Simulation summary

According to rev-vdW-DF2, a sheet of YFBr2 [Immm] (3 layers) has an electron affinity of 4.1 eV.

According to DFT-LDA, the point defect Sb$_\text{Ti}$ in Ti$_2$AlC MAX phase [P6$_3$/mmc] (1 of 16 replaced) (remark: doubtful: it includes the strain energy of another functional's geometry) has a substitution energy E$_{sub}$ of 4.4 eV.

According to PET-OMat-S (machine-learned potential), Cu2AlGaSe2Te2 [C2] has a formation energy of -0.4 eV/atom.

According to HSE06 hybrid DFT, the neutral point defect Va$_\text{Zn}$ (site 2 of 3) in monoclinic PtZn$_3$ [C2/m] (supercell size: 32 atoms) has a density of states within about 0.4 eV of the Fermi energy of 0.257 states/eV per atom.

According to DFT (PBEsol), a neutral Ti vacancy in Ba3Ti2MoO9 [P-3m1] (30-atom cell, from the pure elements) has an energy of formation of 6.3 eV.

At the DFT (PBEsol) level, the (11$\bar{2}$0) rhombohedral Cd$_4$Se$_3$Te surface [R3m] (film 10.9 angstroms in thickness) shows a valence band maximum below the vacuum level of 5.5 eV.

At the r2SCAN meta-GGA level, the (100) orthorhombic Mg$_3$SSe$_2$ surface [Immm] (film 5.7 angstroms in thickness) shows an electron affinity of 3.9 eV.

At the r2SCAN+D3(BJ) level, the (110) tetragonal Sc$_4$AgCu surface [P4/mmm] (film 9.1 angstroms in thickness) shows a work function Φ of 3.3 eV.

According to TM, the (001) tetragonal ScPtAg surface [P4/nmm] (film 8.7 angstroms in thickness) has a work function Φ of 4.6 eV.

At the TM level, rhombohedral Eu$_2$PBr [R$\bar{3}$m] shows a density of states within about 0.2 eV of the Fermi energy of 2.542 states/eV per atom, a Fermi-surface average of v$_F$ of 0.477 10⁵ m/s, a spin polarization near the Fermi level of 95.58 % and a maximum local spin moment of 6.470 Bohr magnetons.

According to PET-OMAD-S (machine-learned potential), orthorhombic Ba$_2$Mg$_2$PbGe [Imma] has a G$_{VRH}$ of 19.14 GPa, a modulus of elasticity (Hill average) of 47.13 GPa, a highest Γ-point phonon frequency of the simulation cell of 234.2 cm-1, a formation energy referenced to the P4/nmm phases of BaMgPb and BaMgGe of 15.43 meV/atom, a ν$_H$ of 0.231 and a longitudinal wave velocity of the polycrystalline aggregate of 3.165 km/s.

According to HSE06 hybrid DFT, the (010) monoclinic TiAg$_2$Cu$_3$Al$_4$ surface [Cm] (film 4.1 angstroms in thickness) has a density of states within about 0.2 eV of the Fermi energy of 0.417 states/eV per atom.

According to r2SCAN meta-GGA, monoclinic Ag$_3$CdHg$_2$P$_3$S$_{12}$ [C2] has a computed VBM–CBM gap of 1.9 eV.

At the r2SCAN+rVV10 level, the (010) monoclinic Sc$_2$Ag$_2$SnS$_6$ surface [C2/m] (film 16.7 angstroms in thickness) shows a computed smallest direct gap of 1.196 eV.

According to HSE06 hybrid DFT, Zr substituting for V (site 1 of 3) in V5S8 [C2/m] (1 in 10) (remark: doubtful: the cell isn't fully relaxed) has a computed widest band gap in the vicinity of the Fermi level of 0.689 eV, a computed ε(lowest unoccupied) − ε(highest occupied) of 0.689 eV, a total magnetic moment per cell of 17 Bohr magnetons and a maximum local spin moment of 1.957 Bohr magnetons.

At the r2SCAN+D3(BJ) level, tetragonal MgLa$_2$Y [P4mm] shows an average volume per atom of 32 Å3/atom.